Calculated properties

InAl<sub>3</sub>NAs<sub>3</sub> in No. 25 was studied in DFT (PBE), where its lattice constant a equals 3.962 Å, its cell parameter along the b axis equals 7.789 Å, its unit-cell edge length c equals 5.475 Å, its mass density equals 4.271 g/cm^3, its avg. NN distance r<sub>NN</sub> equals 2.222 Å and its mean Al NN distance equals 2.078 Å.
Bi at the Te position (Bi<sub>Te</sub>) in 2H-molybdenum(IV) telluride (1 in every 16 substituted) was studied in rev-vdW-DF2, where its lattice constant a equals 3.539 Å, its unit-cell edge length c equals 13.90 Å, its average bond length at the dopant site (3 nearest neighbors) equals 2.866 Å and its per-atom volume change ΔV/V<sub>0</sub> equals -0.864 %.
In the lab, unstrained Al4C3 (R-3m) shows a = 3.33, c = 24.89 Å (X-ray diffraction). Within DFT (PBEsol), rhombohedral tetraaluminium tricarbide in No. 166 (biaxially strained by +1.5% in the (0001) plane) is found to have a lattice constant a of 3.389 Å and a unit-cell edge length c of 24.93 Å.
Within DFT (PBE), Hf at the Nb position (Hf<sub>Nb</sub>) (site 1 of 2) in TaNbN<sub>2</sub> in No. 8 (1 in every 6 substituted) is found to have a lattice constant a of 7.734 Å, a cell parameter along the b axis of 2.966 Å, a unit-cell edge length c of 7.738 Å, an average bond length at the dopant site (6 nearest neighbors) of 2.264 Å and a per-atom volume change ΔV/V<sub>0</sub> of 0.709 %.